Task: estimate the HISS result for hexagonal Y₃PtAl₃Si₂ (No. 189).
Answer: electronic density of states near the Fermi level (within about 0.4 eV) 0.297 states/eV per atom

Q: What does PBEsol+DMFT give for La2Ni3AlGe4 (P-4m2)?
A: The largest persistent d-electron local moment in the paramagnet is 0.057 Bohr magnetons and the max. d-shell μ_inst is 1.005 Bohr magnetons.